Cl₈Ga₂Mg in C2/c; r²SCAN+rVV10; hole mass (at 9° from the normal to the bc plane) 3.9 m_e; hole mass (at 9° from c) 8.9 m_e; hole mass (along b) 9.8 m_e
Cs₂H₄Mg in Pnma; r2SCAN; hole mass (along a) 1.6 m_e; hole mass (along c) 3.4 m_e; hole mass (along b) 8.8 m_e
AlCdCuTe₃ in Cm; r²SCAN+rVV10; hole mass (along b) 0.19 m_e; hole mass (at 4° from c) 0.83 m_e; hole mass (at 4° from the normal to the bc plane) 24 m_e
lawsonite (CaAl₂Si₂O₇(OH)₂·H₂O) in Cmcm; r2SCAN; hole mass (along a) 1.3 m_e; hole mass (along b) 2.3 m_e
CsGaO₄Ti in Cm; r2SCAN; hole mass (at 9° from the normal to the ab plane) 14 m_e; hole mass (along b) 22 m_e; hole mass (at 9° from a) 43 m_e
Br₄I₂OsTl₂ in C2/m; r²SCAN+rVV10; hole mass (at 2° from the normal to the ab plane) 1.2 m_e; hole mass (along b) 2.1 m_e; hole mass (at 2° from a) 8.0 m_e
K₂O₆PV in P2₁/c; r2SCAN; hole mass (along c) 14 m_e; hole mass (along b) 40 m_e
CrFO in Cmcm; r²SCAN+U+rVV10; hole mass (along a) 0.65 m_e; hole mass (along c) 2.8 m_e